DFT results

1. CsTlI2 [P-3m1], (10-10) surface, 18.0 Å film: GGA-PBEsol (remark: doubtful: it includes the strain energy of another functional's geometry) γ_surf 0.1 J/m^2
2. monoclinic Mg2Zn3CdO6 [Cm]: r2SCAN meta-GGA formation energy from the elements -2.0 eV/atom
3. hexagonal germanium(IV) oxide, (0001) surface, 7.7 Å film: GGA-PBE EA 5.7 eV
4. tetragonal Li2MgHg [P4/mmm]: GGA-PBE compression modulus 30 GPa
5. monoclinic CoTaNbO6 [Cm]: GGA-PBEsol density 6.618 g/cc, average nearest-neighbor distance 1.872 angstrom, cell parameter a 9.772 angstrom, length of lattice vector b 3.744 angstrom, c 6.489 angstrom, cell angle beta (conventional cell) 115.0 degrees
6. HfNb2Zr2N5 [Cm]: SevenNet-0 (machine-learned potential) formation energy from the elements -1.5 eV/atom
7. monoclinic indium(II) selenide [C2/m], 2D sheet, 4 layers: PBE+D3(BJ) direction-averaged hole mass mh (harmonic mean) 1.016 m_0
8. K3P [P63/mmc], (0001) surface, 5.1 Å film: r2SCAN meta-GGA calculated minimum direct band gap 0.544 eV
9. hexagonal Ti6BSn2 [P-62m], Al on the Sn site, 1 in 6: DFT-LDA (remark: doubtful: it includes the strain energy of another functional's geometry) energy of substitution 0.6 eV
10. rhombohedral ZrWTi2C4 [R-3m], (11-20) surface, 7.8 Å film: r2SCAN+rVV10 work function Φ 3.9 eV
11. CuInO2 [R3m], (11-20) surface, 7.0 Å film: vdW-DF-cx (remark: doubtful: the gap is so narrow that the bands may be crossed or inverted) calculated minimum direct band gap 0.092 eV
12. rhombohedral InGaAl2O6 [R3], neutral Ga-on-Al antisite (site 2 of 2), 40-atom cell, from the pure elements: optB88-vdW (remark: doubtful: it includes the strain energy of another functional's geometry) E_f 3.5 eV
13. trigonal Sn2SSeTe2 [P3m1]: DFT-LDA formation energy from the elements -0.2 eV/atom
14. rock salt hafnium(III) nitride, S on the N site, 1 in 27: GGA-PBE (remark: doubtful) energy of substitution 3.0 eV
15. orthorhombic Ba2SrCaTi4O12 [Imm2]: rigid-ion Morse (force field) (remark: doubtful) volume per atom 12 Å³ per atom
16. orthorhombic Pb3Se2Te [Immm], (100) surface, 6.7 Å film: PW91 (remark: doubtful) work function Φ 4.2 eV
17. orthorhombic Ga5NP3As [Imm2], (100) surface, 3.8 Å film: GGA-PBEsol calculated band-gap energy 0.6 eV
18. Sb2Se2Te, neutral Se vacancy in a sheet, 35-atom cell: GGA-PBEsol E_vac − E_VBM 5.0 eV
19. monoclinic Ge3Si3N8 [Pm]: mBJ calculated largest eigenvalue gap in the neighborhood of the Fermi level 4.768 eV, calculated energy gap between occupied and unoccupied states 4.768 eV
20. Li4SnGe3N4O4 [P1]: PBE+D3 (remark: doubtful: it includes the strain energy of another functional's geometry) mixing energy relative to LiSnNO and LiGeNO in the Pca21 structure 6.661 meV/atom
21. orthorhombic TaW2Mo2 [Fmm2], (010) surface, 6.8 Å film: GGA-PBE average nearest-neighbor distance 2.713 angstrom, distance between the top and bottom atomic planes of the slab 4.716 angstrom, minimum distance between any two atoms 2.682 angstrom
22. InGaS2 [Pmn21], (100) surface, 7.5 Å film: GGA-PBEsol E_vac − E_VBM 5.9 eV
23. orthorhombic HfZrTi2O8 [Amm2]: GGA-PBEsol highest phonon frequency at q = 0 for the cell used in the calculation 738.5 cm-1
24. LuGa3 [Pm-3m], (111) surface, 4.8 Å film: r2SCAN meta-GGA work function Φ 3.5 eV
25. hcp elemental rhodium [P6_3/mmc]: rev-vdW-DF2 DOS within ~0.2 eV of EF 1.657 states/eV per atom, mean Fermi speed 4.061 10⁵ m/s
26. triclinic AlIn3Ga2N6 [P1]: GGA-PBE direction-averaged hole mass mh (harmonic mean) 0.291 m_0, mixing energy relative to AlIn5N6 and AlGa5N6 in the P31m structure 15.01 meV/atom
27. zinc-blende GaAs [F-43m]: DFT-LDA (remark: doubtful: it includes the strain energy of another functional's geometry) formation energy from the elements -0.3 eV/atom [experimental value: formation enthalpy -17.7 kcal/mol (298 K)]
28. tetragonal ZrTi4N5 [I4/mmm]: PET-MAD-S 1.6 (machine-learned potential) compression modulus 242 GPa
29. B27 titanium monosilicide, (100) surface, 9.8 Å film: rev-vdW-DF2 DOS within ~0.2 eV of EF 0.572 states/eV per atom
30. monoclinic Pb2Si3C5 [C2], neutral C vacancy (site 3 of 3), 30-atom cell, from the pure elements: GGA-PBE E_f 1.1 eV
31. Ti2Mo2CN [Imm2]: PET-OMat-S (machine-learned potential) volume per atom 13 Å³ per atom
32. orthorhombic TaNbN2 [Imm2], (100) surface, 7.4 Å film: GGA-PBE DOS within ~0.2 eV of EF 0.532 states/eV per atom